Formula & Space group & Method & Remark & Largest on-site spin moment [μB] \\
\hline
RbCaCr4As4 & P4/mmm & GGA-PBE & - & 2.420 \\
TiMnO4 & Cmmm & LAK & - & 2.779 \\
ZrCu & Pm-3m & GGA-PBEsol & doubtful & 0.108 \\
CoFeSb2O8 & Imm2 & PBE+U & - & 4.290 \\